Computed values

Hf2NbC3 in P-3m1, No. 164, (10-10) facet, 8.4 Å thick film
functional: vdW-DF3-opt2
remark: doubtful: the average over energy may be far from the value at the Fermi level itself, and can even change the other way
DOS near EF (about ±0.2 eV): 0.341 states/eV per atom

V2Pd9Bi in P4/mmm, No. 123, neutral vanadium-on-Pd antisite defect (site 2 of 4), 24-atom cell, chemical potentials of the pure elements
functional: SevenNet-0 (machine-learned potential)
formation energy E_f: -0.28 eV

Pd2InF8 in C2/m, No. 12
functional: HSE06 hybrid DFT
DOS near EF (about ±0.4 eV): 0.126 states/eV per atom

CaMnFeSi2 in I-4m2, No. 119
functional: r2SCAN meta-GGA
magnetic moment: 0.79 Bohr magnetons per atom

Sc4Ir2Rh in R-3m, No. 166, (0001) facet, 21.9 Å thick film
functional: r²SCAN+D3(BJ)-ATM+SOC
DOS near EF (about ±0.2 eV): 0.539 states/eV per atom

Mn6Ge2P in P-62m, No. 189, (10-10) facet, 21.9 Å thick film
functional: DFT-LDA
remark: doubtful: the result may owe much to the strain of another method's geometry
DOS near EF (about ±0.2 eV): 0.886 states/eV per atom
spin polarization around the Fermi energy: -33.74 %
highest spin moment of any atom: 3.500 Bohr magnetons

Au2Cu8Si in C2/m, No. 12
functional: DFT (PBEsol)
remark: without LO-TO splitting
highest optical phonon frequency at Γ: 276 cm^-1

BSF in Amm2, No. 38, Li_i^0, 24-atom cell, chemical potentials of the pure elements
functional: N12
remark: doubtful: it includes the strain energy of another functional's geometry
formation energy E_f: -0.32 eV

HfVMn4 in F-43m, No. 216
functional: DFT (PBEsol)
DOS near EF (about ±0.4 eV): 1.431 states/eV per atom
spin polarization around the Fermi energy: 7.60 %
highest spin moment of any atom: 0.561 Bohr magnetons

LaGa6Al in P4/mmm, No. 123, H_i^0, 32-atom cell, chemical potentials of the pure elements
functional: MACE-MPA-0 (machine-learned potential)
remark: doubtful
formation energy E_f: 0.46 eV

CaHOF in Pmn21, (100) surface, 8.8 Å film
functional: DFT-LDA
ionization potential (IP): 5.74 eV

HfMoPt4Si6 in Pm, neutral Si vacancy (next to 2 Hf, 4 Pt and 2 Si), 24-atom cell
functional: DFT-LDA
DOS near EF (about ±0.4 eV): 0.307 states/eV per atom

ZnGaAlS4 in I-4, B substituting for Zn, 1 in 5
functional: DFT (PBEsol)
ΔE_sub: 3.25 eV

Cu2Te in C2/m, No. 12, Cu_i^0, Cu-rich limit, 24-atom supercell
functional: rVV10
formation energy E_f: 0.63 eV

Pt2S2SeTe in P3m1, No. 156, V_Se^0 (site 1 of 2), 36-atom cell, chemical potentials of the pure elements
functional: r2SCAN meta-GGA
remark: doubtful: it includes the strain energy of another functional's geometry
formation energy E_f: 1.76 eV

Ta2VMoC2 in P3m1, No. 156, Zr_V, 1/4 substitution
functional: N12
ΔE_sub: 0.10 eV